DFT results

Within r2SCAN with spin-orbit coupling, ΔSCF, cesium hexafluorohafnate in P-3m1 (ion: Bi3+) is found to have a Stokes shift of the Bi³⁺ emission of 0.76 eV.